1:2 ordered perovskite barium magnesium tantalate, point defect Ta_{Mg}, in the growth that favours it most by r²SCAN with HSE06 band edges (remark: further charges may be stable) -> formation energy (E_F = E_g/2) -4.45 eV
Hg₀.₈₆₇Pd₀.₁₃₃Se [F-43m], randomly substituted solid solution by r²SCAN+rVV10 -> average Hg–Se nearest-neighbor distance 2.66 angstrom, average Pd–Se nearest-neighbor distance 2.46 angstrom
α-alumina [R-3c], Hᵢ-F_{O} pair by r2SCAN meta-GGA -> metastable (+2/+1) CTL above the VBM 4.88 eV, metastable (+1/0) CTL above the VBM 3.23 eV, metastable (-1/-2) CTL above the VBM 6.49 eV
cassiterite (tin dioxide), Va_{Sn}-Va_{O} pair by r2SCAN meta-GGA (remark: v_O–v_Sn can rearrange into a lower defect; v_Sn can rearrange into a lower defect) -> binding energy (Va_{O}•• + Va_{Sn}′′′ → (Va_{O}–Va_{Sn})′, isolated defects minus complex) 4.21 eV, binding energy (Va_{O}• + Va_{Sn}′′′ → (Va_{O}–Va_{Sn})′′, isolated defects minus complex) 4.54 eV
cuprite (cuprous oxide), point defect Mn_{Cu} by HSE06 hybrid DFT (remark: further charges may be stable) -> (+1/0) CTL above the VBM 1.37 eV, (+1/0) CTL below the CBM 0.66 eV
RuAsSe [P21], F on Se's site, site 2a at 0.35 0.88 0.88 by r²SCAN with HSE06 band edges -> unpaired electron number in the q = +1 state 0.00, unpaired electron number in the q = 0 state 1, unpaired electron number in the q = -1 state 0.00
zinc-blende aluminum arsenide [F-43m], Hᵢ-Be_{Al} pair by HSE06 hybrid DFT (remark: Be_Al–H_i(-2) is lower with its parts further apart) -> net magnetic moment of the defect with charge -2 0 Bohr magnetons
filled β-manganese Co₂Mo₃N, (211)-oriented surface, top layer Mo, then 2 Mo by r2SCAN meta-GGA -> mean in-plane tensile surface stress 1.4 N/m